Calculated properties

compound	symmetry	case	theory	remark	result
amorphous GaZnO_x (Ga/Zn = 5/1)	-	O atom (bonded to 3 Ga at 1.83 to 2.00 Å), no defects, quench #4	LAK on r2SCAN geometries	such values missed their lab check; a learned potential made the glass; the sign means little, as η is near 1	¹⁷O C_Q 4.13 MHz
rock-salt TiC	-	Ti-site Li	PBEsol	not checked against measurements	hydrostatic strain-induced shift in formation energy at ΔV/V = -1.5% 10 meV; hydrostatic strain-induced shift in formation energy at ΔV/V = +1.5% -18 meV; ΔEf at -2% biaxial strain in the (001) plane -30 meV; ΔEf at +2% biaxial strain in the (001) plane -78 meV; strain-induced shift in formation energy, uniaxial stress along [100], ε = -1% -1 meV; strain-induced shift in formation energy, uniaxial stress along [100], ε = +1% -13 meV
monoclinic ZrO2	P21/c	Cd on Zr's site, net spin 1 μB at charge +1 and 0 μB at charge 0	HSE06	the same atoms are lower as another defect; such values missed their lab check	1D effective phonon energy ħΩ, charge +1, +1/0 CCD 33 meV; energy released on relaxing charge state 0 from the equilibrium geometry of charge state +1 to its own 1.31 eV; S (q = 0, from the q = +1 geometry) 31; 1D effective phonon energy ħΩ, charge 0, +1/0 CCD 38 meV; 0 K emission peak width (FWHM) for capture of a CBM electron by the +1 charge state 0.57 eV
cleavage of AlFI3* into AlI3* + F* on a D0₂₃ ZrAl3(110) slab terminated by Al	-	-	harmonic transition-state theory on RPBE//rev-vdW-DF2	DFT didn't follow the whole path	log10 of the rate constant of the forward reaction in s⁻¹ at 200 °C 4.0; log10 of the rate constant of the forward reaction in s⁻¹ at 300 °C 5.5; log10 of the rate constant of the forward reaction in s⁻¹ at 400 °C 6.6; log10 of the reverse rate constant in s⁻¹ at 300 °C, per site at unit coverages 0.8
bixbyite In2O3	Ia-3	O-site N next to In-site Al, charge 0, spin 1/2, on the In site with 6 O at a mean 2.18 Å, about C1 symmetry, nucleus: In with 1 N at 2.16 Å and 5 O at 2.16 to 2.24 Å, 2.16 Å from the atom with the most spin	HSE06	the isotropic part lacks core polarization	smallest-magnitude principal component of the indium-115 hyperfine interaction -199 MHz; principal ¹¹⁵In hyperfine coupling constant of intermediate magnitude -201 MHz; A(¹¹⁵In) principal value (largest in magnitude) -205 MHz
wurtzite AlN	-	interstitial H atom next to Al-site Ge, charge -1, spin 1/2, about Cs symmetry, nucleus: Ge with 1 H at 1.66 Å and 3 N at 2.01 to 2.10 Å, part of the defect and with the most spin	PBEsol on HSE06 geometries	this charge is never the stable one	germanium-73 quadrupole coupling constant (QCC) 28.1 MHz; Voronoi spin population of the atom 0.262 electrons
hafnon (HfSiO4)	-	Hf-site Y next to Si-site Al, charge -1, spin 1/2, about Cs symmetry, nucleus: Hf with 8 O at 2.09 to 2.26 Å, 2.26 Å from the atom with the most spin	HSE06	the isotropic part lacks core polarization	¹⁷⁷Hf isotropic hyperfine parameter a_iso -13.4 MHz; ¹⁷⁷Hf dipolar HFC A_dip (A∥ = A_iso + 2A_dip) -0.58 MHz
amorphous indium gallium zinc oxide with an atomic ratio of In:Ga:Zn = 10:1:1	-	O atom (bonded to 3 In and 1 Ga; 3.02 Å from the defect) at an O vacancy holding two H (charge +2; as one H on metal and a hydroxyl; the missing O was bonded to 2 Ga and 1 Zn; nearest metals Ga at 1.8 Å, Zn at 1.9 Å, Ga at 2.8 Å, Ga at 3.2 Å and In at 3.5 Å)	HSE06 on r2SCAN geometries	such values missed their lab check; a learned potential made the glass	¹⁷O C_Q -2.51 MHz
MoN	Pnma	Be on N's site, rich limits set by the pure elements or spontaneous vacancies, ignoring other compounds	RPBE on r2SCAN geometries	not checked against measurements; the perfect host can distort, which makes this less sure	Be impurity formation energy in the Mo-rich limit, referenced to bulk Be 1.77 eV; Be impurity formation energy in the N-rich limit, referenced to bulk Be 2.21 eV
1T-HfS2	P-3m1	Hf-site Re	HSE06	-	d_min(Re–S), q = 0 2.45 Å; distance of the Re atom from the lattice site, charge 0 0.01 Å; d_min(Re–S), q = -1 2.45 Å; distance of the Re atom from the lattice site, charge -1 0.05 Å
added carbon atom in amorphous TiN	-	over-barrier hopping only, averaged over simulation cells	PBEsol + harmonic transition-state theory on rescaled r2SCAN geometries and vibrations	not checked against measurements; a site's energy may be too low, if the glass itself settled; a most stable site has a host atom moved to another place, and a lower one may have been missed; leaves out a cell with no converged saddle; for H in metallic glasses such barriers are mostly above the measured ones; a learned potential made the glass; may be off by several orders of magnitude	log₁₀ D (D in m²/s) at 25 °C -65.4; log₁₀ D (D in m²/s) at 100 °C -53.6; log₁₀ D (D in m²/s) at 400 °C -32.7
rutile SnO2	P42/mnm	O-site P, q = +3, P relaxed off-site to a vacancy–interstitial-like geometry, no electron–phonon scattering, defect density 1e20 cm⁻³, T = 300 K, relaxation time approximation	r2SCAN + T-matrix and Boltzmann transport	this method missed its lab check on dopants that give free carriers; the defect's scattering is probably a little low	ν at 50% cumulative κL 2.5 THz; phonon mean-free-path threshold below which 50% of heat conduction occurs 27 nm
Si	Fd-3m	interstitial Zr at the 90° Shockley partial, Burgers vector 1/6⟨112⟩, line along ⟨110⟩, glide plane (111), core structure: glide set, with the double-period reconstruction, one defect per 15.4 Å of line	r2SCAN	this method missed its lab check	Eb to the dislocation (Eb > 0 attractive), EF − E_VBM = 0.07 eV 0.96 eV; Eb to the dislocation (Eb > 0 attractive), EF − E_VBM = 0.59 eV 1.17 eV
CoAl	Pm-3m	interstitial He, most stable site, He next to 2 Co	r2SCAN	run without spin, though r2SCAN would give the crystal moments	QTAIM atomic charge q(He) -0.22 e; Bader atomic volume of helium 3.6 Å³
gaseous Ta(NtBu)(NEtMe)2	-	name: (tert-butylimido)bis(ethylmethylamido)tantalum	G0W0@ωB97X-D3(BJ)//ωB97X-D3(BJ)	not checked against measurements	IE of occupied level 13, numbered from the top with degenerate levels merged 13.4 eV; IE of occupied level 14, numbered from the top with degenerate levels merged 13.9 eV; IE of occupied level 15, numbered from the top with degenerate levels merged 14.0 eV; IE of occupied level 16, numbered from the top with degenerate levels merged 14.7 eV; IE of occupied level 17, numbered from the top with degenerate levels merged 14.7 eV; IE of occupied level 18, numbered from the top with degenerate levels merged 15.2 eV
diffusion of the pair of substitutional Al and a vacancy on Ti sites along the (011) twin boundary in C54 TiSi2	-	taking a as the shortest and c as the longest cell axis	r2SCAN	not checked against measurements; a path might leave an antisite behind	[100] migration barrier 4.03 eV; lowest-direction migration energy relative to bulk -0.91 eV; migration barrier in the easiest direction minus the bulk's, plus the segregation energy -1.92 eV
gas-phase dissociative ionization e⁻ + Sc(NEtMe)2(OH) → Sc(NEtMe)(OH)⁺ + NEtMe + 2 e⁻	-	-	r2SCAN-D4//ωB97X-D3(BJ)	not checked against measurements	thermochemical threshold Eth(0 K) 8.69 eV
Ti(OiPr)4 adsorbed on W(110), with half a layer of O in threefold hollows (2×1)	-	coverage 0.59 per nm², intact	rev-vdW-DF2	not checked against measurements	energy of adsorption, negative when adsorption is favorable -2.02 eV
1L-GaS on polar 1L-Ga2Te3 (α-In2Se3 type)	-	commensurate 2×2/√3×√3 heterobilayer, twist angle 30°, strain applied to the polar layer, whose dipole points at GaS on its 4-fold coordinated face	rev-vdW-DF2 with spin-orbit coupling	not checked against measurements	conduction band offset ΔEc (GaS minus polar layer) 0.462 eV; energy of the GaS conduction band bottom minus the vacuum energy under the polar layer -4.632 eV
amorphous indium gallium zinc oxide with an atomic ratio of In:Ga:Zn = 1:1:2	-	O atom (bonded to 2 Ga and 1 Zn; 2.43 Å from the defect) at interstitial H (charge -1; as H on metal; nearest metals Zn at 1.6 Å, Ga at 1.7 Å, Ga at 3.5 Å, In at 3.5 Å and In at 3.6 Å)	r2SCAN	not checked against measurements; a learned potential made the glass; usually not the lowest form at this charge; without the cell's charged background, about 0.2 eV higher per unit of positive charge; with the core hole its sign may differ	initial-state O 1s core-level shift (CLS) from the mean O binding energy in the defect-free film -0.08 eV; initial-state ΔBE(O 1s) vs. the same atom without the defect -0.65 eV
the gas-phase ligand exchange Pt(CH3)2(CO)2 + GeH4 → PtH(CH3)(CO)2 + GeH3CH3	-	-	ωB97X-D3(BJ)	-	r(Pt–C) of the reacting bond in the first reactant 2.09 Å; Mayer bond order (MBO) of the reactive Pt–C bond in the first reactant 0.88; q_Hirshfeld(Pt) in the first reactant 0.27 e; r(Ge-H) for the reacting bond of reactant 2 1.53 Å; Ge–H Mayer bond order in the second reactant (reacting bond) 0.96; Hirshfeld charge on Ge in the second reactant 0.24 e
the transition state of the gas-phase protolysis ReF6 + HCOOH → Re(HCOO)F5 + HF	-	doublet path	ωB97X-D3(BJ)	-	Re-F distance (breaking bond) 2.57 Å; Mayer bond order for the Re-F bond being cleaved 0.21; H-O distance (breaking bond) 1.56 Å; Mayer bond order for the H-O bond being cleaved 0.14; r(Re–O) for the bond being formed 1.95 Å; BO_Mayer(Re–O) of the forming bond 0.93
the aqueous cleavage of the Ge-H bond of GeH2(SiH3)-H (a cluster model of SiGe) by F⁻	-	3 further explicit waters, etchant at 1 mol/L, direct path with no adduct	LC-ωPBE-D3(BJ)/SMD//B3LYP-D4	this method missed its lab check; the change with temperature is unreliable; ωB97M-V's barriers for Ge and SiGe are far above those from measured etch rates	base-10 logarithm of the per-bond Eyring rate in s⁻¹ at 80 °C and an etchant concentration of 1 mol L⁻¹ -14.3
amorphous InZnO_x (In/Zn = 1/2)	-	Zn atom (bonded to 4 O; 3.64 Å from the defect) at interstitial H (charge -1; as a hydroxyl; nearest metals Zn at 2.2 Å, Zn at 2.2 Å, Zn at 2.6 Å, In at 2.7 Å and In at 2.9 Å)	r2SCAN	such values missed their lab check; a learned potential made the glass; it may ionize in a larger cell; metals trap two of the electrons, and in HSE06 such forms are almost never as stable as charge +1	⁶⁷Zn quadrupole coupling C_Q (eQV_zz/h) 15.8 MHz; electric field gradient asymmetry parameter 0.69